{"compound": "LaSe2", "space_group": "P4/nmm", "method": "r²SCAN+rVV10", "states at the Fermi level per eV per atom of its element (La 5d)": 0.031, "states at the Fermi level per eV per atom of its element (La 4f)": 0.024, "states at the Fermi level per eV per atom of its element (Se 4p)": 0.19}
{"compound": "RhNb6Ti2", "space_group": "C2/m", "method": "r2SCAN meta-GGA", "states at the Fermi level per eV per atom of its element (Ti 3d)": 1.40, "states at the Fermi level per eV per atom of its element (Nb 4d)": 0.98, "states at the Fermi level per eV per atom of its element (Rh 4d)": 0.35}
{"compound": "Na2Ag2UTe4", "space_group": "C2/m", "method": "r²SCAN+rVV10", "states at the Fermi level per eV per atom of its element (Ag 4d)": 0.016, "states at the Fermi level per eV per atom of its element (U 6d)": 0.046, "states at the Fermi level per eV per atom of its element (U 5f)": 1.69, "states at the Fermi level per eV per atom of its element (Te 5s)": 0.002, "states at the Fermi level per eV per atom of its element (Te 5p)": 0.12}
{"compound": "Bi2Pd3Sb2", "space_group": "C2/m", "method": "r2SCAN meta-GGA", "states at the Fermi level per eV per atom of its element (Pd 4d)": 0.21, "states at the Fermi level per eV per atom of its element (Bi 6s)": 0.031, "states at the Fermi level per eV per atom of its element (Bi 6p)": 0.39, "states at the Fermi level per eV per atom of its element (Sb 5s)": 0.050, "states at the Fermi level per eV per atom of its element (Sb 5p)": 0.48}
{"compound": "MoW4V", "space_group": "C2/m", "method": "r2SCAN meta-GGA", "states at the Fermi level per eV per atom of its element (V 3d)": 0.51, "states at the Fermi level per eV per atom of its element (W 5d)": 0.28, "states at the Fermi level per eV per atom of its element (Mo 4d)": 0.32}
{"compound": "Zr3Sc2C4", "space_group": "C2/m", "method": "r2SCAN meta-GGA", "states at the Fermi level per eV per atom of its element (Sc 3d)": 0.36, "states at the Fermi level per eV per atom of its element (Zr 4d)": 0.31, "states at the Fermi level per eV per atom of its element (C 2p)": 0.097}
{"compound": "MnYb2Se4", "space_group": "Fd-3m", "method": "r²SCAN+rVV10", "states at the Fermi level per eV per atom of its element (Yb 5d)": 0.039, "states at the Fermi level per eV per atom of its element (Yb 4f)": 1.58, "states at the Fermi level per eV per atom of its element (Mn 3d)": 0.073, "states at the Fermi level per eV per atom of its element (Se 4p)": 0.18}
{"compound": "Sn2Au9Ba3", "space_group": "Immm", "method": "r2SCAN meta-GGA", "states at the Fermi level per eV per atom of its element (Ba 5d)": 0.34, "states at the Fermi level per eV per atom of its element (Au 5d)": 0.059, "states at the Fermi level per eV per atom of its element (Sn 5s)": 0.064, "states at the Fermi level per eV per atom of its element (Sn 5p)": 0.58}
{"compound": "V5TaS2", "space_group": "Immm", "method": "r2SCAN meta-GGA", "states at the Fermi level per eV per atom of its element (Ta 5d)": 0.42, "states at the Fermi level per eV per atom of its element (V 3d)": 0.94, "states at the Fermi level per eV per atom of its element (S 3p)": 0.044}
{"compound": "Ga8Zn2Pt", "space_group": "C2/m", "method": "r2SCAN meta-GGA", "states at the Fermi level per eV per atom of its element (Pt 5d)": 0.18, "states at the Fermi level per eV per atom of its element (Zn 3d)": 0.008, "states at the Fermi level per eV per atom of its element (Ga 4s)": 0.065, "states at the Fermi level per eV per atom of its element (Ga 4p)": 0.26}
{"compound": "AlZn8Pt6", "space_group": "R-3", "method": "r2SCAN meta-GGA", "states at the Fermi level per eV per atom of its element (Pt 5d)": 0.25, "states at the Fermi level per eV per atom of its element (Zn 3d)": 0.012, "states at the Fermi level per eV per atom of its element (Al 3p)": 0.44}
{"compound": "InAu5Si", "space_group": "P4/mmm", "method": "r2SCAN meta-GGA", "states at the Fermi level per eV per atom of its element (Au 5d)": 0.099, "states at the Fermi level per eV per atom of its element (In 5s)": 0.15, "states at the Fermi level per eV per atom of its element (In 5p)": 0.44, "states at the Fermi level per eV per atom of its element (Si 3p)": 0.35}
{"compound": "NiLaSi3", "space_group": "Cmmm", "method": "r2SCAN meta-GGA", "states at the Fermi level per eV per atom of its element (La 5d)": 0.43, "states at the Fermi level per eV per atom of its element (La 4f)": 0.056, "states at the Fermi level per eV per atom of its element (Ni 3d)": 0.29, "states at the Fermi level per eV per atom of its element (Si 3p)": 0.16}
{"compound": "Pd5Ba", "space_group": "P6/mmm", "method": "r2SCAN meta-GGA", "states at the Fermi level per eV per atom of its element (Ba 5d)": 0.21, "states at the Fermi level per eV per atom of its element (Pd 4d)": 0.93}
{"compound": "FeRh2Se4", "space_group": "Cm", "method": "r2SCAN meta-GGA", "states at the Fermi level per eV per atom of its element (Fe 3d)": 0.75, "states at the Fermi level per eV per atom of its element (Rh 4d)": 0.17, "states at the Fermi level per eV per atom of its element (Se 4p)": 0.11}
{"compound": "Y2Pt9Al16", "space_group": "Immm", "method": "r2SCAN meta-GGA", "states at the Fermi level per eV per atom of its element (Y 4d)": 0.45, "states at the Fermi level per eV per atom of its element (Pt 5d)": 0.12, "states at the Fermi level per eV per atom of its element (Al 3p)": 0.20}
{"compound": "Ga3YCe", "space_group": "Cmcm", "method": "r2SCAN meta-GGA", "states at the Fermi level per eV per atom of its element (Ce 5d)": 0.74, "states at the Fermi level per eV per atom of its element (Ce 4f)": 0.74, "states at the Fermi level per eV per atom of its element (Y 4d)": 0.68, "states at the Fermi level per eV per atom of its element (Ga 4s)": 0.009, "states at the Fermi level per eV per atom of its element (Ga 4p)": 0.18}
{"compound": "CaAu3Ga2", "space_group": "C2/m", "method": "r2SCAN meta-GGA", "states at the Fermi level per eV per atom of its element (Ca 3d)": 0.27, "states at the Fermi level per eV per atom of its element (Au 5d)": 0.085, "states at the Fermi level per eV per atom of its element (Ga 4s)": 0.062, "states at the Fermi level per eV per atom of its element (Ga 4p)": 0.47}
{"compound": "PdIr3La2Ge4", "space_group": "P-4m2", "method": "r2SCAN meta-GGA", "states at the Fermi level per eV per atom of its element (La 5d)": 0.67, "states at the Fermi level per eV per atom of its element (La 4f)": 0.075, "states at the Fermi level per eV per atom of its element (Ir 5d)": 0.65, "states at the Fermi level per eV per atom of its element (Pd 4d)": 0.50, "states at the Fermi level per eV per atom of its element (Ge 4s)": 0.036, "states at the Fermi level per eV per atom of its element (Ge 4p)": 0.39}
{"compound": "AgCoLa2N", "space_group": "P4/mmm", "method": "r2SCAN meta-GGA", "states at the Fermi level per eV per atom of its element (La 5d)": 0.74, "states at the Fermi level per eV per atom of its element (La 4f)": 0.097, "states at the Fermi level per eV per atom of its element (Co 3d)": 0.65, "states at the Fermi level per eV per atom of its element (Ag 4d)": 0.066, "states at the Fermi level per eV per atom of its element (N 2p)": 0.085}
{"compound": "AuPt2Hf", "space_group": "P4/mmm", "method": "r2SCAN meta-GGA", "states at the Fermi level per eV per atom of its element (Hf 5d)": 0.33, "states at the Fermi level per eV per atom of its element (Pt 5d)": 0.12, "states at the Fermi level per eV per atom of its element (Au 5d)": 0.034}
{"compound": "GaZn", "space_group": "C2/m", "method": "r2SCAN meta-GGA", "states at the Fermi level per eV per atom of its element (Zn 3d)": 0.010, "states at the Fermi level per eV per atom of its element (Ga 4s)": 0.080, "states at the Fermi level per eV per atom of its element (Ga 4p)": 0.30}
{"compound": "YHfTiIr2", "space_group": "I-4m2", "method": "r2SCAN meta-GGA", "states at the Fermi level per eV per atom of its element (Y 4d)": 1.11, "states at the Fermi level per eV per atom of its element (Hf 5d)": 0.81, "states at the Fermi level per eV per atom of its element (Ti 3d)": 1.22, "states at the Fermi level per eV per atom of its element (Ir 5d)": 0.20}
{"compound": "Be2AuPt3", "space_group": "P4/mmm", "method": "r2SCAN meta-GGA", "states at the Fermi level per eV per atom of its element (Pt 5d)": 0.25, "states at the Fermi level per eV per atom of its element (Au 5d)": 0.17}
{"compound": "Ba2N", "space_group": "P-3m1", "method": "r²SCAN+rVV10", "states at the Fermi level per eV per atom of its element (Ba 5d)": 0.64, "states at the Fermi level per eV per atom of its element (N 2p)": 0.14}
{"compound": "V4Am3SrO16", "space_group": "P-4m2", "method": "r2SCAN meta-GGA", "states at the Fermi level per eV per atom of its element (Sr 4d)": 0.003, "states at the Fermi level per eV per atom of its element (Am 6d)": 0.033, "states at the Fermi level per eV per atom of its element (Am 5f)": 2.63, "states at the Fermi level per eV per atom of its element (V 3d)": 0.023, "states at the Fermi level per eV per atom of its element (O 2p)": 0.076}
{"compound": "Mo2Ti", "space_group": "I4/mmm", "method": "r2SCAN meta-GGA", "states at the Fermi level per eV per atom of its element (Ti 3d)": 0.79, "states at the Fermi level per eV per atom of its element (Mo 4d)": 0.46}
{"compound": "PaRb8O6", "space_group": "R-3", "method": "r²SCAN+rVV10", "states at the Fermi level per eV per atom of its element (Pa 6d)": 0.004, "states at the Fermi level per eV per atom of its element (Pa 5f)": 0.012, "states at the Fermi level per eV per atom of its element (O 2p)": 0.016}
{"compound": "Sc2ZrRu3", "space_group": "P-3m1", "method": "r2SCAN meta-GGA", "states at the Fermi level per eV per atom of its element (Sc 3d)": 0.39, "states at the Fermi level per eV per atom of its element (Zr 4d)": 0.42, "states at the Fermi level per eV per atom of its element (Ru 4d)": 0.36}
{"compound": "AuCr2S4", "space_group": "Fd-3m", "method": "r2SCAN meta-GGA", "states at the Fermi level per eV per atom of its element (Au 5d)": 0.40, "states at the Fermi level per eV per atom of its element (Cr 3d)": 0.28, "states at the Fermi level per eV per atom of its element (S 3p)": 0.37}
{"compound": "GaLiGe", "space_group": "P63mc", "method": "r2SCAN meta-GGA", "states at the Fermi level per eV per atom of its element (Ga 4s)": 0.005, "states at the Fermi level per eV per atom of its element (Ga 4p)": 0.006, "states at the Fermi level per eV per atom of its element (Ge 4s)": 0.003, "states at the Fermi level per eV per atom of its element (Ge 4p)": 0.013}
{"compound": "Al2Rh2La", "space_group": "I4/mmm", "method": "r2SCAN meta-GGA", "states at the Fermi level per eV per atom of its element (La 5d)": 0.54, "states at the Fermi level per eV per atom of its element (La 4f)": 0.064, "states at the Fermi level per eV per atom of its element (Rh 4d)": 0.31, "states at the Fermi level per eV per atom of its element (Al 3p)": 0.40}